| Crystal | Space group | Case | Functional | Volume strain εV [%] |
|---|---|---|---|---|
| Ba4Zr3TiO12 | P4/mmm | at 4 GPa | r²SCAN | -2.260 |
| SnZr4C2Sb | P-6m2 | pressure: 3 GPa | r²SCAN | -2.061 |
| MnRb3O4 | I-42m | pressure: 1 GPa | HSE06 | -2.915 |
| PbCdS2 | P3m1 | at 0.5 GPa | r²SCAN | -1.162 |
| TeS | P1 | pressure: 0.5 GPa | GGA-PBEsol | -2.014 |
| ReCsCl6 | R-3m | pressure: 3 GPa | r²SCAN | -13.53 |
| Pd7Ni2Sn2Sb | P-3m1 | at 4 GPa | r²SCAN | -2.226 |
| SnHfO4 | P-4m2 | pressure: 6 GPa | r²SCAN | -3.023 |